TiO2 (P42/nmc) | vdW-DF-cx | energy relative to the P21/c structure: 82.33 meV/atom
ordered InTe<sub>0.375</sub>Se<sub>0.375</sub>S<sub>0.25</sub> (P3m1) | MS2 | calculated smallest direct gap: 0.431 eV
HfCrN<sub>2</sub> (hafnium chromium nitride) (P3m1) | GGA-PBEsol (remark: not the ground state) | density: 8.792 g/cm³ | mean distance to the nearest neighbour: 1.977 Å | lattice constant a: 3.334 Å | lattice constant c: 5.073 Å | mean distance from the Cr site to its 4 nearest neighbours: 1.948 Å
demicheleite-(Cl) (bismuth sulfochloride) | HSE | calculated smallest direct gap: 2.667 eV; vs experimental value: band gap = 1.89 eV (SbSI type)
InN (indium nitride) (F-43m), under biaxial strain of +2% in the (111) plane | GGA-PBE | lowest optical phonon at the zone centre (negative if imaginary): 412.8 cm⁻¹
ordered Cd<sub>0.5</sub>Hg<sub>0.25</sub>Zn<sub>0.25</sub>S (P3m1), P3m1-ordered, unlike-pair fraction 30% | GLLB-SC | hole mass (harmonic mean over directions): 0.390 m_e
In<sub>6</sub>Te<sub>2</sub>Se<sub>3</sub>S (Cm) | r²SCAN+rVV10 | mean electron mass: 0.14 m_e
Ca<sub>2</sub>SnZrO<sub>6</sub> (calcium tin zirconium oxide) (Fm-3m), under 20 GPa | rSCAN | calculated smallest direct gap: 5.095 eV
B2NP (Pmm2), at 1.5 GPa | PBE+D3(BJ) | lattice constant a: 2.820 Å | lattice constant b: 6.479 Å | lattice constant c: 5.022 Å | density: 2.411 g/cm³ | mean distance to the nearest neighbour: 1.553 Å | shortest distance from B to its first shell of neighbours: 1.446 Å
AlB<sub>5</sub>As<sub>6</sub> (Amm2) | PW91 (remark: doubtful) | density of states within about 0.4 eV of the Fermi level: 0.070 states/eV per atom
CaSnZr2O6 (P4/mmm) | GGA-PBE | volume: 14.3 Å³/atom
Hf<sub>3</sub>Ru<sub>3</sub>As<sub>2</sub>P (P-6), under biaxial strain of -3% in the (11-20) plane | PET-MAD-S 1.6 (machine-learned potential) | energy relative to the unstrained cell: 30.71 meV/atom | mean in-plane stress, positive in tension: -10.78 GPa
fluorite-type CoSi2 (Fm-3m), +1% uniaxial strain along [111] | PET-OMat-S (machine-learned potential) (remark: without LO-TO splitting) | top optical phonon: 342 cm-1
Mg<sub>2</sub>AsCl (R3m), ε_[0001] = +0.75%, uniaxial | GGA-PBE | mean transverse strain: -0.102 %
ordered Sn<sub>0.25</sub>Ge<sub>0.5</sub>Si<sub>0.25</sub>O<sub>2</sub> (C2/m), ε_[001] = +1%, uniaxial | GGA-PBEsol | volume: 9.7 Å³/atom
TaVO<sub>4</sub> (tantalum vanadium oxide) (Pmmm) | r²SCAN | energy of formation: -2.84 eV/atom
Al7P6As (R3m) | GGA-PBEsol | mean electron mass: 0.32 m_e
ordered In<sub>0.75</sub>Ga<sub>0.25</sub>N (P3m1) | r²SCAN+rVV10 | volume: 14.4 Å³/atom
VNb<sub>2</sub>TaO<sub>8</sub> (vanadium niobium tantalum oxide) (P2/m) | GGA-PBE | spin polarisation near the Fermi level: 33.98 % | largest spin moment on one atom: 1.568 μB
Fe-Pt-Pd-Ni compound FePtPdNi (R3m), under biaxial strain of -1% in the (10-10) plane | GGA-PBEsol | lattice constant a: 2.680 Å | lattice constant c: 25.21 Å | density: 13.34 g/cm³ | mean distance to the nearest neighbour: 2.506 Å | shortest distance from Pt to its first shell of neighbours: 2.617 Å | longest distance from Pt to its first shell of neighbours: 2.814 Å
Cd<sub>3</sub>STe<sub>2</sub> (Cm), under 0.5 GPa | r²SCAN | lattice constant a: 19.35 Å | lattice constant b: 4.467 Å | lattice constant c: 8.958 Å | density: 5.506 g/cm³ | mean distance to the nearest neighbour: 2.660 Å | shortest distance from S to its first shell of neighbours: 2.546 Å
Sr<sub>3</sub>SiSe (P3m1) | GGA-PBEsol | volume: 33.1 Å³/atom
VO<sub>2</sub> (vanadium dioxide) (I4/m) | r²SCAN | density of states within about 0.4 eV of the Fermi level: 0.399 states/eV per atom | spin polarisation near the Fermi level: 99.96 % | largest spin moment on one atom: 1.108 μB
Ni<sub>4</sub>Bi<sub>3</sub>Sb (nickel bismuth antimonide) (P-3m1), P-3m1-ordered, unlike-pair fraction 25% | MACE-MPA-0 (machine-learned potential) | energy of formation: -0.09 eV/atom